Computed values

- Y2ZnO4 [R3m], -4.5% biaxial strain in the (11-20) plane: revPBE calculated smallest direct gap 2.602 eV
- hexagonal N₂TaTi [P6̄], -0.75% (0001) biaxial strain: MACE-MPA-0 (machine-learned potential) volume 11 Å³/atom
- rhombohedral LiO₂V [R3m]: DFT (PBE) (remark: doubtful) formation energy -2.2 eV/atom
- trigonal ClI₂K₃ [P3̄m1], -1.2% (112̄0) biaxial strain: DFT (PBEsol) volume 38 Å³/atom
- orthorhombic Co₃Pd [Cmmm]: EAM (force field) shear modulus (Hill average) 58.60 GPa, Young's modulus (Hill average) 158.1 GPa, Poisson's ratio (Hill average) 0.349, longitudinal speed of sound in a polycrystal 5.141 km/s, transverse speed of sound in a polycrystal 2.475 km/s, elastic Debye temperature 358.9 K
- monoclinic CoO₂Zn [Cm]: DFT (PBEsol) volume 11 Å³/atom
- Ga2Al3PSb4 [R3m], +1% biaxial strain in the (0001) plane: DFT (LDA) energy relative to the unstrained cell 2.173 meV/atom, mean in-plane stress, positive in tension 1.264 GPa
- willemite-II Si3N4 [I-43d], +1% biaxial strain in the (111) plane, other dimensions held: DFT (PBE) (remark: doubtful) mean electron effective mass 0.70 m_e; vs experiment: Si3N4 (amorphous): electron mass = 0.5 m_e (film, approximate value)
- Cd3Mg3S5Te [P3m1], +6.75% shear strain between [0001] and [1-100]: MACE-MPA-0+D3(BJ) (machine-learned potential) energy relative to the unstrained cell 2.074 meV/atom, shear stress 0.377 GPa
- antifluorite Rb₂Te [Fm3̄m]: DFT (PBEsol) (remark: doubtful) hole mass (harmonic mean over directions) 2.162 m_e
- Ta3Hf2ZrSb2 [Pm]: DFT (PBEsol) density of states within about 0.2 eV of the Fermi level 1.091 states/eV per atom
- monoclinic AlAs₄BIn₂ [Cm]: PET-OMAD-S (machine-learned potential) formation energy 0.0 eV/atom